First-principles data

1. Si(100)-(2×1), with one H on each dimer atom, after 6.8 exchanges per nm² of H for F, one impact of a neutral 25 eV Ar atom, incident along the normal, aimed at a point 0.1 Å from the highest Si atom, on a line that passes 0.59 Å from F 1.5 Å above the top and 0.10 Å from Si at the top, slab at 0 K: PBEsol on r²SCAN geometries (remark: not checked against measurements; one trajectory, not a mean) lasting energy change (of the relaxed slab and whatever left it, at rest, over the untouched slab and the free projectile) 2.93 eV